Simulation summary

Ir7NiSnGe3 (space group Cm) | N12 (remark: doubtful: it includes the strain energy of another functional's geometry) | energy of mixing from Ir7NiGe4 and Ir7NiSn4 in the C2/m structure 17.68 meV/atom